- AuAsO4 (I-4): DFT (r2SCAN) bulk modulus B 58 GPa
- rock-salt YSe: DFT (r2SCAN) Y 4d PDOS at EF (states/eV/Y atom) 0.83, Se 4p PDOS at EF (states/eV/Se atom) 0.080
- Mo2Mn3Si (R-3m): DFT (r2SCAN) formation energy from the elements -0.15 eV per atom
- Fe13Ga3 (Amm2): DFT (r2SCAN) μ_0M_s 2.03 T, spin polarization at the Fermi level -43 %
- FePdP6 (C2/m): DFT (r2SCAN) elastic stiffness constant C46 -0.1 GPa
- CsTbTe2 (P63/mmc): r2SCAN+rVV10 mh (∥ ab) 0.43 m₀
- cubic perovskite CsAuCl3: r2SCAN+rVV10 reflectance dip wavelength 520 nm, R at the reflectance dip 2 %
- NaLiZnF4 (Cmcm): DFT (r2SCAN) n-type DOS effective mass 0.64 m₀, Nc at room temperature 1.3e+19 cm⁻³, energy separation between the two lowest conduction bands 2.60 eV, hole effective mass mp* 11 m₀, hole density-of-states effective mass 20 m₀, 300 K effective density of valence-band states NV 2.3e+21 cm⁻³
- KSO3Cl (P-3m1): DFT (r2SCAN) energy above the convex hull 5 meV per atom, cohesive energy 3.88 eV per atom, calculated density 2.12 g/cc
- CuBe2GaS4 (I-42m): DFT (r2SCAN) magnitude of e²qQ/h at the Be site 0.133 MHz, highest zero-field quadrupole resonance frequency of the Be nuclei 0.067 MHz, principal component of the electric field gradient at the gallium site -2.89 ×10²¹ V/m², EFG asymmetry parameter η at the Ga site 0.00, magnitude of e²qQ/h at the Ga site 12.0 MHz, highest zero-field quadrupole resonance frequency of the Ga nuclei 5.98 MHz
- Cs2Cu2HfTe4 (C222): r2SCAN+rVV10 n-type DOS effective mass 0.56 m₀, Nc at room temperature 1e+19 cm⁻³, energy separation between the two lowest conduction bands 0.50 eV, hole effective mass mp* 1.1 m₀, hole density-of-states effective mass 1.2 m₀, 300 K effective density of valence-band states NV 3.1e+19 cm⁻³
- Zr3Se (P42/n): DFT (r2SCAN) elastic stiffness constant C16 -3.8 GPa